Calculated properties

Sn<sub>6</sub>AsTe<sub>3</sub>S<sub>2</sub> (010) (C2/m), 19.1 Å thick; DFT (PBEsol); work function: 4.53 eV
PtPdTe3Se, neutral Te vacancy (site 1 of 3) in a sheet, 24-atom cell; r²SCAN+rVV10 (remark: doubtful); work function: 5.51 eV
MoVS<sub>4</sub> (C2/m), 2D sheet, number of layers: 1; optB88-vdW; work function: 6.11 eV
TiCoNi<sub>2</sub>Si<sub>2</sub> (100) (P2<sub>1</sub>/m), 11.4 Å thick; HSE06 hybrid DFT; work function: 4.69 eV